Simulation summary

Task: estimate the HSE06 result for orthorhombic Sc4AuS2 (space group Cmcm, orthorhombic).
Answer: computed band gap 0.0 eV